Simulation summary

r2SCAN meta-GGA gives CaPtBi (P63mc) a R(450 nm) of 45 %, a R(550 nm) of 37 %, a R(633 nm) of 36 % and a R(650 nm) of 38 %.
r2SCAN+rVV10 predicts that C4H6CdO6 (P-1, #2) has an elastic constant C44 of 28.1 GPa, an elastic constant C55 of 19.7 GPa, an elastic constant C66 of 9.0 GPa, an elastic constant C14 of -1.9 GPa, an elastic constant C15 of -9.0 GPa and an elastic constant C16 of -0.2 GPa.
r2SCAN meta-GGA predicts that Cu4La3Mg2 (C2/m, #12) has a formation energy from the elements of -0.12 eV atom⁻¹.
r2SCAN meta-GGA predicts that Ag3Mg2Zn2 (C2/m, #12) has an unscreened Drude plasma energy of 7.50 eV, a minimum unscreened ħω_p over polarizations of 7.30 eV, a lowest volume plasmon energy E_p of 9.07 eV, a plasmonic figure of merit −ε′/ε″ at 633 nm of 0.62, a solar absorptivity of the opaque material of 23 % and a luminous transmittance of a 10 nm thick film of 22 %.
r2SCAN+rVV10 predicts that BF4H3O (P-1, #2) has a distance between the nearest hydrogen and oxygen atoms of 0.99 Å and a distance between the nearest boron and fluorine atoms of 1.37 Å.
r2SCAN meta-GGA predicts that Cs3O8P2Y (P21, #4) has a formation energy from the elements of -2.79 eV atom⁻¹.
r2SCAN+rVV10 gives SbY2 (I4/mmm, #139) a net spin moment μ_S from a spin-orbit calculation of 1.19 μB per formula unit.
r2SCAN meta-GGA predicts that F12HI2K (I4/mcm, #140) has a bulk modulus of 20 GPa.